When C(i) in cubic diamond (carbon) (charge +1, spin 1/2, about D2 symmetry, nucleus: C with 4 C at 1.50 to 1.55 Å, 3.53 Å from the atom with the most spin, mean of 4 alike) is calculated with r2SCAN on HSE06 geometries (remark: in a test radical the isotropic part was over 25% off the all-electron value), the A_iso(¹³C) is 10.7 MHz and the dipolar ¹³C hyperfine coupling constant T (A∥ = a_iso + 2T) is 1.24 MHz.
We ran HSE on Ni(i) in 4H-silicon carbide (P63mc, #186) (4H polytype, charge +2, spin 1, about C3v symmetry, nucleus: C with 4 Si at 1.91 to 1.98 Å and 1 Ni at 2.09 Å, 2.09 Å from the atom with the most spin, mean of 3 alike) and found that its A_iso(¹³C) is 17.6 MHz, its dipolar ¹³C hyperfine coupling constant T (A∥ = a_iso + 2T) is 3.84 MHz, its net spin within the atom's Voronoi cell is 0.048 electrons, its s contribution to the site's PAW-sphere spin magnetisation is 0.006 electrons and its PAW-sphere p spin population of the atom is 0.026 electrons.
We ran HSE on interstitial C in diamond cubic Si (Fd-3m) (charge -1, spin 1/2, about Cs symmetry, nucleus: C with 3 Si at 1.76 to 1.81 Å, part of the defect, 1.76 Å from the atom with the most spin) (remark: rough, as it's sensitive to the k-mesh) and found that its A_iso(¹³C) is 4.78 MHz and its dipolar ¹³C hyperfine coupling constant T (A∥ = a_iso + 2T) is 2.00 MHz.
When C on O's site next to C on Si's site in α-quartz SiO2 (P3221) (charge -1, spin 1/2, about C1 symmetry, nucleus: C with 3 O at 1.39 to 1.42 Å and 1 C at 1.50 Å, part of the defect, 1.5 Å from the atom with the most spin) is calculated with r2SCAN on HSE06 geometries (remark: this charge is never the stable one; in a test radical the isotropic part was over 25% off the all-electron value), the A_iso(¹³C) is -28.9 MHz and the dipolar ¹³C hyperfine coupling constant T (A∥ = a_iso + 2T) is 1.63 MHz.
We ran PBEsol on HSE06 geometries on C on Al's site next to N on O's site in alpha-Al2O3 (R-3c) (charge -1, spin 1/2, about C1 symmetry, nucleus: C with 1 N at 1.38 Å and 2 O at 1.44 Å, part of the defect and with the most spin) (remark: this charge is never the stable one) and found that its A_iso(¹³C) is 253 MHz, its dipolar ¹³C hyperfine coupling constant T (A∥ = a_iso + 2T) is 68.8 MHz and its net spin within the atom's Voronoi cell is 0.589 electrons.
When C(i) in monoclinic hafnium oxide (charge -1, spin 1/2, about C1 symmetry, nucleus: C with 1 O at 1.43 Å and 3 Hf at 2.17 to 2.51 Å, part of the defect and with the most spin) is calculated with PBEsol on HSE06 geometries (remark: this charge is never the stable one), the A_iso(¹³C) is 36.6 MHz, the dipolar ¹³C hyperfine coupling constant T (A∥ = a_iso + 2T) is 49.8 MHz and the net spin within the atom's Voronoi cell is 0.535 electrons.